Ca8AgPd3 (space group #89); SG4; formation energy: -0.37 eV/atom
NaLi2BiCl6 (space group #146), cell parameters taken from NaLi2BiBr6; PET-OMat-S (machine-learned potential); lowest optical-branch frequency at the BZ center (negative for an imaginary mode): 47.11 cm-1
Hf3TiIn (space group Imm2); DFT-r2SCAN; volume per atom: 21.1 Å³ per atom
beryllium oxide (space group #176), at 6 GPa; DFT-r2SCAN (remark: without LO-TO splitting); highest-frequency Γ mode without LO–TO splitting: 1096 cm-1; vs expt.: BeO (bromellite, P63mc) at ambient pressure: highest zone-centre phonon 1097 cm⁻¹ (Raman)
RuRh (space group #59); DFT-PBEsol; electrical resistivity at 300 K: 8.5 uOhm cm
Ba2LuO3Br (space group #129); PBEsol+D3(BJ); electron effective mass m*: 0.70 m_0
Rb2YScS4 (space group P-3m1); DFT-PBEsol; electron effective mass m*: 0.66 m_0
RbNa2TaSe4 (space group #121), at 4 GPa; DFT-HSE06; computed minimum direct band gap: 2.839 eV
Mg3Zn2Se2Te3 (space group #44); DFT-r2SCAN (remark: doubtful: two programs disagree under PBEsol); lattice parameter c: 30.78 Å
VOCl (space group Pmmn); MS1; magnetic moment: 0.67 μB per atom
AuAlTe2 (space group I-42d); DFT-HSE06 (remark: without LO-TO splitting); highest-frequency Γ mode without LO–TO splitting: 316 cm-1
MoNb2N3 (space group #194); DFT-HSE06 (remark: doubtful: it includes the strain energy of another functional's geometry); formation energy: -0.84 eV/atom
CaMg2Sb2 (space group #12); DFT (LDA); computed energy band gap: 0.64 eV
MgTiIrPt (space group I-4m2); DFT-PBEsol; D(E) averaged from about 0.2 eV below to about 0.2 eV above E_F: 0.295 states/eV per atom; average v_F: 6.292 10⁵ m/s; Hill shear modulus: 92.77 GPa; Young's modulus E in the Hill approximation: 240.6 GPa; c11: 284.0 GPa; c12: 153.1 GPa
Ta2W2Co (space group #139); DFT-PBEsol (remark: not the ground state; without LO-TO splitting); highest-frequency Γ mode without LO–TO splitting: 206 cm-1
CaBe2P2 (space group #164); DFT-PBEsol (remark: without LO-TO splitting); highest-frequency Γ mode without LO–TO splitting: 521 cm-1